DFT results

La4Br5Cl (010) [#12], film thickness 4.0 Å by PBEsol -> surface energy γ 0.53 J/m2
Mn-Ga compound MnGa3 [#136] by PBEsol -> ΔE_f -0.19 eV per atom
beryllium cadmium sulfide BeCd3S4 [#121], bromine atom occupying a sulfur lattice site (Br_S), with 25% bromine by LDA (remark: doubtful) -> theoretical maximum bandgap in the neighbourhood of the Fermi energy 0.297 eV
lutetium titanium oxide Lu2TiO5 [#63], (001)-oriented surface, film thickness 5.1 Å by HSE06 -> theoretical band gap 3.85 eV
Ti-Al-Ga compound Ti9AlGa5 [#8] by N12 -> density of states within about 0.4 eV of the Fermi energy 1.001 states/eV per atom, highest spin magnetic moment among all atomic sites 0.005 μB
fcc Ni (110), film thickness 7.3 Å by PBEsol -> magnetic moment per atom 0.66 μ_B/atom
U2PN2 (10-11) [#164], film thickness 11.6 Å by optPBE-vdW -> spin polarization near the Fermi level 53.69 %, highest spin magnetic moment among all atomic sites 1.712 μB
popovite (Cu5As2O10) by r2SCAN -> highest spin magnetic moment among all atomic sites 0.700 μB
Ir-Rh-Al compound Ir3RhAl6 [#156], neutral aluminum vacancy (V_Al) (site 5 of 6), 30-atom host supercell by optB88-vdW -> density of states within about 0.4 eV of the Fermi energy 0.483 states/eV per atom
strontium zinc bismuth antimonide SrZnBiSb [#12], neutral antimony on the bismuth site (Sb_Bi), 32-atom supercell, referenced to the pure elements by LDA (remark: doubtful: it includes the strain energy of another functional's geometry) -> E_f -0.04 eV
hafnium zirconium niobium nitride HfZrNb2N4 [#156], bismuth atom occupying a niobium lattice site (Bi_Nb) (site 1 of 2), 1/8 substitution by r2SCAN -> density of states within about 0.4 eV of the Fermi energy 0.254 states/eV per atom
Ba-Sr-Ag compound Ba2SrAg2 [#127], neutral barium on the strontium site (Ba_Sr), 30-atom host supercell by HSE06 -> density of states within about 0.4 eV of the Fermi energy 0.645 states/eV per atom
Y2Se2Te (010) [#71], film thickness 8.4 Å by PBEsol -> CBM depth below vacuum 3.82 eV
lanthanum platinum nickel antimonide La2PtNi4Sb3 [#21], tin atom occupying an antimony lattice site (Sn_Sb) (5-fold site), 1/9 substitution by r2SCAN -> a-axis lattice constant 6.188 Å, b-axis lattice constant 6.180 Å, c 10.17 Å, avg. dopant–NN distance (5 neighbors) 2.580 Å, relative change in mean atomic volume 0.066 %
V8Al [C2/m] by PBEsol -> density of states within about 0.4 eV of the Fermi energy 1.307 states/eV per atom
MoRu3Si2 [P4/mmm], Pt substituting for Ru (13-fold site), 1 in 12 by GAM -> density of states within about 0.4 eV of the Fermi energy 0.414 states/eV per atom